Simulation summary

WC gives the (010) surface of FeNiB2 in Amm2 (8.7 Å film) an electron work function of 4.56 eV.